With OFR2, we obtain for niobium on the palladium site (next to 9 Pd and 5 Ti) in Ti3Pd5 (P4/mmm, no. 123) (1 in 20) (remark: doubtful: it includes the strain energy of another functional's geometry) a substitution energy of 2.0 eV.

Calculations on NbMo3 (Fm-3m, no. 225) with vdW-DF-cx yield a DOS near EF (about ±0.4 eV) of 0.535 states/eV per atom.

Calculations on a neutral sulfur-site vacancy (site 4 of 4) in Ti3S4Se2 (P3m1, no. 156) (36-atom cell) with HLE17 yield a DOS near EF (about ±0.4 eV) of 0.489 states/eV per atom.

With r2SCAN meta-GGA, we obtain for the (010) surface of Sr3RuC4 (C2/m) (3.7 Å film) an ionization energy of 2.0 eV.

Calculations on Hf substituting for Ca in CaAgCu4 (F-43m) (1 in 4) with r2SCAN meta-GGA yield a DOS near EF (about ±0.4 eV) of 0.448 states/eV per atom.

Calculations on the (110) surface of Rh4PtAl5 (P4/mmm) (4.2 Å film) with WC yield a DOS near EF (about ±0.2 eV) of 0.518 states/eV per atom.

With r²SCAN+SOC, we obtain for silver on the indium site in TiAl3-type Pd3In (1 in 8) a DOS near EF (about ±0.4 eV) of 0.583 states/eV per atom.

Calculations on a neutral manganese antisite on the uranium site in UMnO4 (Imma, no. 74) (24-atom cell, from the pure elements) with HSE06 hybrid DFT (remark: doubtful: it includes the strain energy of another functional's geometry) yield an energy of formation of 9.4 eV.